Simulation summary

K₃Mo₂O₇ in I4/mmm
functional: r2SCAN+rVV10
reflectivity difference ΔR between polarisations at λ = 633 nm: 13 points

MnFeSi₄ in Cmce, double counting: fixed, bands: r2scan, kelvin: 600
functional: r2SCAN+DMFT at 600 K with a fixed double counting
remark: sensitive to the assumed scattering
S²σ (paramagnetic, DMFT, T = 600 K): 11.4 μW/(cm K²)

Mg₂TiB₆ in P6/mmm
functional: r2SCAN
formation energy: -0.49 eV/atom

Tm₂CuFeO₆ in P2₁/c
functional: r2SCAN+U with independent particles and r2SCAN+U's gap, where absorption reaches 1 per μm
absorption onset (α = 1 μm⁻¹): 0.38 eV

Ti₃TaN₄ in Pm-3m
functional: PBEsol
crystal density: 8.21 g/cc
decomposition energy ΔEd (compound minus competing phases): 44 meV/atom
D(EF): 0.42 per eV per atom

Mg₇Ga₃ in P6₃mc
functional: r2SCAN
net magnetic moment μ: 0.00 μB/atom

Sc₂ZnAl(111) in Fm-3m
functional: r2SCAN+rVV10
surface energy per unit area: 1.72 J/m^2

Co₂CrRh₃S₈ in R-3m
functional: r2SCAN+rVV10
remark: the magnetic order is undecided
largest site-resolved magnetic moment: 2.67 μB
volume magnetization μ0M: 0.15 T
energetic preference for ferromagnetism over the lowest-lying alternative ordering: -83 meV per magnetic atom